Computed values

According to SevenNet-l3i5+D3(BJ) (machine-learned potential), LuScO3 (R3m) has an E_form of -3.6 eV per atom.

At the r²SCAN level, Mg3V2Se8 (R-3m) shows an E_form of -0.7 eV per atom.

According to HSE, IrHgS4 (P2/m) (remark: doubtful: it includes the strain energy of another functional's geometry) has an E_form of -0.2 eV per atom.

According to GGA-PBEsol, Mg4GaPb5 (P4/mmm) has an E_form of -0.1 eV per atom.

At the GGA-PBEsol level, IrSbP (P2_1/c) shows an E_form of -0.6 eV per atom.

At the r²SCAN level, Ca2AgAuAs2 (Amm2) shows an E_form of -0.9 eV per atom.

According to r²SCAN, NiV2Se6 (C2/m) (remark: doubtful: it includes the strain energy of another functional's geometry) has an E_form of -0.6 eV per atom.

At the revTPSS level, CuAl2PSe2 (I-4m2) (remark: doubtful: it includes the strain energy of another functional's geometry) shows an E_form of -0.6 eV per atom.